Computed values

We ran SCAN on MnZn2CoSe4 in P-42m (+1.5% axial strain in the [001] direction) and found that its net moment is 1.00 μB/atom.
When antifluorite Rb2O is calculated with GGA-PBEsol, the lattice constant a is 6.701 Å, the density is 4.126 g/cm³, the mean distance to the nearest neighbour is 2.902 Å and the shortest distance from Rb to another atom is 2.902 Å. In the lab, Rb2O (Fm-3m) shows a = 6.742 Å (cubic) and a density of 4.05 g/cm³ (fluorite, X-ray).
We ran SevenNet-l3i5 (machine-learned potential) on HfTa3CN3 in P3m1 (remark: without LO-TO splitting) and found that its top optical phonon is 696 cm-1.
We ran SevenNet-0 (machine-learned potential) on Sr5Te4Se in C2/m and found that its elastic Debye temperature is 187.5 K.
When ZnCd3Te3Se in R3m is calculated with GGA-PBEsol, the volume is 31.0 Å³/atom.
We ran LAK on TiRu4 in I4/m and found that its density of states within about 0.2 eV of the Fermi level is 1.095 states/eV per atom.
We ran r²SCAN on LaY3Pd4O10 in Pm (+2.4% biaxial strain parallel to (001)) (remark: without LO-TO splitting) and found that its top optical phonon is 587 cm-1.
When Y3Si2 in P4/mbm is calculated with r²SCAN, the phonon-limited resistivity at 300 K is 93.4 μΩ cm.
When LiSrCuCl6 in P312 is calculated with r²SCAN, the energy of formation is -1.59 eV/atom.
We ran GGA-PBEsol on BeCd2Hg2Se5 in I-4m2 and found that its elastic constant C44 is 24.41 GPa, its Poisson's ratio (Hill average) is 0.356, its longitudinal speed of sound in a polycrystal is 3.466 km/s, its transverse speed of sound in a polycrystal is 1.639 km/s and its elastic Debye temperature is 185.6 K.
When Ni2CuIn in P4/mmm (same cell size and shape as Pd2CuIn) is calculated with BLYP, the net moment is 0.00 μB/atom.
When V4Ga2CN in P-3m1 is calculated with SCAN+rVV10 (remark: doubtful: it includes the strain energy of another functional's geometry), the energy of formation is -0.76 eV/atom.
When Ca2IrInN in P4/mmm is calculated with optB86b-vdW (remark: doubtful: it includes the strain energy of another functional's geometry), the energy of formation is -0.64 eV/atom.
When K4HClBr2 in P2/m is calculated with HSE, the volume is 32.7 Å³/atom.
When ScGaAlN3 in P6_3mc is calculated with r²SCAN, the lowest optical phonon at the zone centre (negative if imaginary) is 63.60 cm⁻¹, the mean lattice thermal conductivity at 300 K is 66.58 W/(m K), the lattice thermal conductivity across the c axis at 300 K is 83.58 W/(m K), the lattice thermal conductivity along the c axis at 300 K is 32.57 W/(m K) and the mean lattice thermal conductivity at 300 K with a single isotope of each element is 68.33 W/(m K).
We ran mBEEF on CaAg5 in F-43m and found that its energy of formation is -0.21 eV/atom.